Calculated properties

ωB97M-V/SMD//B3LYP-D4 with no outer waters predicts that [OsO₄] in aqueous solution (tetrahedral, S = 0) has an Os–oxo Wiberg bond index of 1.40.